First-principles data

H stripping from AlH3(N(CH3)3)* to AlH2(N(CH3)3)* + H* on Ru(0001) precovered with 9.8 O per nm², supercell area of 1.02 nm²
functional: RPBE//rev-vdW-DF2
remark: the layer rearranges into a higher form than its reference, and a lower one may exist
ΔΔE_TS (covered − clean, each vs. gas phase): 1.15 eV

amorphous HfO2 on amorphous InGa3Zn2O8, O atom (bonded to 1 H at 0.96 Å and 2 Ga at 1.86 to 1.99 Å; bonded to the added H; 3.7 Å into the amorphous InGa3Zn2O8 from the interface) at an O vacancy with added H (charge +3; 4.2 Å into the amorphous InGa3Zn2O8 from the interface) in a stack
functional: PBEsol ΔSCF on HSE06 geometries
remark: atoms' shifts narrowly missed their lab check; one small model of the interface; includes a wider rearrangement of the stack; atoms move off their sites; the passivant doesn't stay bonded at the defect
O 1s core-level shift (CLS) referenced to the same atom in the defect-free cell: 2.44 eV
O 1s initial-state shift referenced to the same atom without the defect: 1.63 eV
O 1s chemical shift due to final-state effects, relative to the same atom in the defect-free system: 0.81 eV

Mo (space group Im-3m), ordered alloy with Re on 1 of 16 Mo sites, neutral Mo15Re cell of symmetry Pm-3m, in tension along [100], other stresses relaxed
functional: RPBE
remark: not checked against measurements; earlier instabilities weren't tested
ideal tensile strength σ_ideal at the first Cauchy stress maximum: 26.2 GPa
engineering strain corresponding to the ideal tensile strength: 12.5 %
solute-induced relative change in the host's ideal strength in tension: -4.4 %

otherwise H-passivated Ge(001)-2×1 surface, reaction GeH2* → Ge* + H2(g) (elimination from an adsorbed fragment; the group's H leaves with one of its own H atoms) bridging the two atoms of one dimer (Ge and Ge), 2.56 nm² supercell
functional: HSE06-D3(BJ)//r²SCAN+rVV10 with a CCSD(T) cluster correction
remark: not checked against measurements; the surface rearranged as it relaxed
barrier height: 1.24 eV
reverse activation energy from the adsorbed products: 0.70 eV

BAs (space group F-43m), in tension along [221], other stresses relaxed
functional: GGA-PBEsol
remark: not checked against measurements
engineering strain corresponding to the ideal tensile strength: 17.5 %

single P adatom on the Os(0001) surface
functional: transition-state theory on PBEsol with r²SCAN+rVV10's prefactor
remark: the same calculation in r2SCAN+rVV10 missed its lab check on barriers
adatom hop rate per path along the easy diffusion direction at 25 °C: 11000 s⁻¹
adatom hop rate per path along the easy diffusion direction at 100 °C: 640000 s⁻¹
adatom hop rate per path along the easy diffusion direction at 250 °C: 6.4e+07 s⁻¹
adatom hop rate per path along the easy diffusion direction at 400 °C: 8.3e+08 s⁻¹

splitting of adsorbed SiClI3 into adsorbed SiClI2 and one iodine adatom on the silicon-terminated (210) face of HfSi (axis lengths b < c < a)
functional: rev-vdW-DF2
remark: this method missed its lab check; an adsorbate has partly split; a pose with a barely broken bond is lower; it probably has a faster way to split
E_TS − E_IS, with the adsorbed reactant as initial state: 0.04 eV

an intermediate of the gas-phase ligand exchange WH(O)Cl3 + BH3 → WH2(O)Cl2 + BH2Cl, singlet, with both the old and the new bonds
functional: PBE0-D3(BJ)//ωB97X-D3(BJ)
remark: not checked against measurements
H(298 K) − ΣH(free reactants, 298 K): -76.1 kJ mol⁻¹

reaction Rh(CH2CHCH2)(CO)2* → Rh(CH2CHCH2)(CO)* + CO* on Si-terminated MnP-type RhSi(011) (axes b < a < c) precovered with 20.2 Rh per nm², supercell area of 1.58 nm²
functional: harmonic transition-state theory on RPBE//rev-vdW-DF2
remark: an adsorbed state may be short-lived; it may split as it lands; the surface itself rearranges; may be too fast, as any rise to the separated fragments isn't counted
log₁₀ of the forward rate constant k_f (s⁻¹) at 200 °C: 13.0
log₁₀ of the forward rate constant k_f (s⁻¹) at 300 °C: 13.1
log₁₀ of the forward rate constant k_f (s⁻¹) at 400 °C: 13.1

PtAl2 (space group Fm-3m, no. 225), unsupported 0.49-nm-thick nanosheet with (100) faces, made, 3-atomic-layer slab with two Al-terminated surfaces
functional: PBEsol on rescaled r²SCAN geometries
remark: not checked against measurements
energy ΔE above the bulk crystal at T = 0 K with Al metal as the reservoir for atoms in excess of stoichiometry: 0.641 eV atom⁻¹
E_excess/A_nominal at 0 K (surplus atoms vs. metallic Al): 1.48 J m-2

Fe_Ga near the interface of an a-SiO2 layer on a-InGaZnO4 (model #2), in the amorphous InGaZnO4, 4.1 Å away from interface 1
functional: TASK
remark: one site in one model; one charge is only metastable; the glass itself may hold the carrier; includes a wider rearrangement of the stack; an unsure charge correction
ε(+2/+1) − E_VBM, a-InGaZnO4: -0.30 eV

zircon-type HfSiO4, aluminum dopant on a silicon site next to an aluminum dopant on a silicon site, charge -1, spin 1/2, about Cs symmetry, nucleus: O with 1 Al at 1.81 Å and 2 Hf at 2.19 to 2.33 Å, with the most spin
functional: HSE
remark: this charge is never the stable one
¹⁷O A-tensor eigenvalue of smallest magnitude: 73.9 MHz
intermediate-magnitude principal value of the ¹⁷O hyperfine tensor: 75.9 MHz
largest-magnitude principal value of the ¹⁷O hyperfine tensor: -289 MHz
core spin-polarisation contribution to A_iso(¹⁷O): 102 MHz

a-InGaZnO (In:Ga:Zn = 1:1:2), O atom (bonded to 1 Ga and 2 Zn; to 1 Ga and 3 Zn without the defect; 1.65 Å from the defect) at interstitial H (charge +1; as a hydroxyl; nearest metals Zn at 2.4 Å, Zn at 2.6 Å, Zn at 2.8 Å, Ga at 2.9 Å and In at 3.0 Å)
functional: r²SCAN
remark: not checked against measurements; a learned potential made the glass; includes a lasting rearrangement of the glass; without the cell's charged background, about 0.2 eV higher per unit of positive charge; with the core hole its sign may differ
initial-state O 1s core-level binding energy shift relative to the O average in the defect-free film: 0.04 eV
change in the atom's initial-state O 1s binding energy on introducing the defect: -0.41 eV

T-phase (P42/nmc) Hf0.5Zr0.5O2 (001) film with 6 layers of metal ions and vacuum on both sides, 3.6 x 3.6 x 5.2 Å reference cell for hkl, interleaved Hf and Zr planes, top and bottom surfaces each with 4 H2O adsorbed per 26 Å² cell
functional: r²SCAN+rVV10
remark: this method missed its lab check; it may have no barrier to the lower form; only metastable
specific surface energy (mean of both faces, relative to the crystal and free H2O at 0 K): -0.9 J m-2

gas-phase dissociation ZrCp(OH)2 → ZrCp(OH) + OH
functional: CCSD(T)//ωB97X-D3(BJ)
remark: not checked against measurements
bond strength (BDE, 0 K): 5.51 eV

[ReO3(C2H4O2)(OH)]⁰(aq), distorted trigonal bipyramidal, singlet, ligand bound by 1 carboxyl O, protonated at carboxyl O; ligand, in any protonation state: acetate
functional: ωB97M-V/SMD//B3LYP-D4 with no outer waters
IAO charge on Re: 2.25 e
intrinsic atomic orbital (IAO) charge of the acetato ligand: 0.11 e
q_IAO(OH ligand): -0.36 e
mean intrinsic atomic orbital (IAO) charge per oxo group: -0.66 e
max q_IAO(H): 0.435 e

(0001) surface of β-Si3N4 covered with NH2 (6.0 nm⁻²) and NH (6.0 nm⁻²), reaction N-TaCl4* + N2H4 → N-TaCl3(NHNH2)* + HCl (co-reactant's ligand exchange; following N-H* + TaCl5 → N-TaCl4* + HCl; the grafted Ta is bonded to one N of the surface; one surface proton has also moved), cell area 1.50 nm²
functional: transition-state theory on r²SCAN+rVV10
remark: this method missed its lab check on barriers; a higher saddle may lie on the way; other bonds change too; the products lie above the transition state
lg(r/s⁻¹) per vacant site for reaction from the gas phase at 200 °C and 1 Torr: -2.4
lg(r/s⁻¹) per vacant site for reaction from the gas phase at 300 °C and 1 Torr: -1.9
lg(r/s⁻¹) per vacant site for reaction from the gas phase at 400 °C and 1 Torr: -1.6
log10 k for the surface reaction of the adsorbed reactant (k in s⁻¹, 100 °C): -4.6
log10 k for the surface reaction of the adsorbed reactant (k in s⁻¹, 200 °C): -1.3
log10 k for the surface reaction of the adsorbed reactant (k in s⁻¹, 300 °C): 0.9

Zn2SnO4 (P4122) with Sb on 6.25% of the Sn sites (7.7×10²⁰ cm⁻³), periodic array of neutral dopants, at the undoped r2SCAN lattice, no spin-orbit coupling
functional: r²SCAN
remark: the same calculation in HSE06 missed its lab check
Drude effective mass in the c direction of the dopant-free host with the same number of electrons in rigid bands: 0.403 m₀
free-carrier optical mass for light polarized perpendicular to c (rigid-band host, equal electron concentration): 0.397 m₀

amorphous GaZnO_x (Ga/Zn = 2/1), Zn atom (bonded to 5 O; to 4 O without the defect; 2.64 Å from the defect) at interstitial H (charge +1; as a hydroxyl; nearest metals Zn at 2.4 Å, Ga at 2.4 Å, Ga at 2.5 Å, Zn at 2.6 Å and Ga at 2.7 Å)
functional: LAK on r²SCAN geometries
remark: such values missed their lab check; a learned potential made the glass
⁶⁷Zn NQCC (C_Q): -28.4 MHz

abstraction reaction SiH(CH3)3 + CF3 → SiH(CH2)(CH3)2 + CHF3 in the gas phase
functional: transition-state theory with Eckart tunneling on PBE0-D3(BJ)//ωB97X-D3(BJ)
log10 rate constant (cm3 molecule-1 s-1, 100 °C, high-P limit): -16.8
log10 rate constant (cm3 molecule-1 s-1, 200 °C, high-P limit): -16.3
log10 rate constant (cm3 molecule-1 s-1, 300 °C, high-P limit): -15.9
log10 rate constant (cm3 molecule-1 s-1, 400 °C, high-P limit): -15.6

wurtzite AlN (space group P63mc, no. 186), chlorine dopant on a nitrogen site, net spin moment: 0 μB for charge 0, 1 μB for charge -1
functional: HSE
remark: such barriers missed their lab check, and real ones can be far lower
classical electron capture barrier at charge 0 from the configuration coordinate diagram: 0.09 eV
Marcus barrier for electron capture in charge state 0: 0.09 eV

a-InGaZnO (In:Ga:Zn = 2:1:3), Zn atom (bonded to 5 O at 1.95 to 2.16 Å), quenched, defect-free, sample ID 4
functional: HSE06 on r²SCAN geometries
remark: such values missed their lab check; a learned potential made the glass
⁶⁷Zn NQCC (C_Q): 9.9 MHz

HfO2 (polar orthorhombic, No. 29) doped with Sr and Nb on 3.12% and 6.25% of the cation sites respectively, cell and ions relaxed to zero stress, single Hf29Nb2SrO64 SQS cell, single-domain state, 1 along the long axis, 3 along P measured from the fluorite phase
functional: r²SCAN
remark: not checked against measurements
piezoelectric modulus d33: -1.5 pm/V
piezoelectric modulus d31: -4.8 pm/V
piezoelectric modulus d32: -1.8 pm/V
piezoelectric modulus d15: -3.3 pm/V
piezoelectric modulus d24: 7.9 pm/V
piezoelectric strain coefficient d33,f of a laterally clamped film, along c: -3.36 pm/V

amorphous InGaO_x (In/Ga = 1/1), O atom (neighbours Ga at 1.92 Å (which has 4 O), In at 2.15 Å (5 O), In at 2.25 Å (6 O), In at 2.34 Å (6 O); 3.96 Å from the defect) at an O vacancy (charge +2; the missing O was bonded to 1 In and 2 Ga; nearest metals Ga at 2.1 Å, In at 2.3 Å, Ga at 2.4 Å, Ga at 3.0 Å and In at 3.5 Å), spectral broadening 1 eV, measured ZnO peak used as the energy calibration standard
functional: LAK with a full core hole on r²SCAN geometries
remark: such values missed their lab check; a learned potential made the glass
E_onset (O K-edge, σ = 0.25 Mb): 531.82 eV
center of gravity of the O K-edge absorption from 528 to 548 eV: 538.07 eV
E_peak (O K-edge XAS, peak 1 of 3): 534.2 eV
position of the 2nd of 3 oxygen K-edge absorption peaks: 535.7 eV
oxygen K-edge NEXAFS peak position (3rd peak out of 3): 537.8 eV